DFT results

With DFT-r2SCAN, we obtain for an O atom (bonded to 4 Zn; 2.76 Å from the defect) at interstitial H (charge -1; as a hydroxyl; nearest metals Zn at 2.4 Å, Zn at 2.4 Å, In at 2.6 Å, Zn at 2.7 Å and In at 2.9 Å) in indium zinc oxide (amorphous, 1 In per 5 Zn) (remark: not checked against measurements; a learned potential made the glass; it may ionize in a larger cell; metals trap two of the electrons, and in HSE06 such forms are almost never as stable as charge +1; without the cell's charged background, about 0.2 eV higher per unit of positive charge; with the core hole its sign may differ) an O 1s binding energy shift without final-state effects, relative to the O average in the defect-free film of 0.10 eV and an initial-state O 1s core-level shift (CLS) from the same atom's binding energy in the pristine structure of 0.01 eV.

Calculations on an O atom (bonded to 3 In; 3.21 Å from the defect) at interstitial H (charge -1; as H on metal; nearest metals Ga at 1.6 Å, Ga at 2.9 Å, In at 2.9 Å, In at 3.0 Å and Ga at 3.2 Å) in indium gallium oxide (amorphous, 3 In per 1 Ga) with DFT-r2SCAN (remark: not checked against measurements; a learned potential made the glass; usually not the lowest form at this charge; without the cell's charged background, about 0.2 eV higher per unit of positive charge; with the core hole its sign may differ) yield an O 1s binding energy shift without final-state effects, relative to the O average in the defect-free film of -0.44 eV and an initial-state O 1s core-level shift (CLS) from the same atom's binding energy in the pristine structure of 0.00 eV.